Formula, Case, Functional, Remark, Result
scission of surface-bound COH into surface-bound OH and a carbon adatom on Mo(111), -, harmonic transition-state theory on optB88-vdW//rev-vdW-DF2, the same calculation in rev-vdW-DF2 missed its lab check on barriers, "log10(kf/s⁻¹) at 200 °C 10.2; log10(kf/s⁻¹) at 300 °C 10.7; log10(kf/s⁻¹) at 400 °C 11.1; lg(k_rev/s⁻¹) at 300 °C, site-normalised, unit coverages -1.0"
amorphous In2O3, "O atom (bonded to 4 In at 2.12 to 2.24 Å), defect-free, quenched sample 3", r2SCAN meta-GGA, such values missed their lab check; a learned potential made the glass, ¹⁷O quadrupolar coupling constant C_Q 2.50 MHz; asymmetry ηQ of the quadrupole coupling tensor 0.44